Formula  Space group  Case  Method  Calculated smallest direct gap [eV]
SbGaF6  R-3  on the lattice of SbAlF6  WC  3.996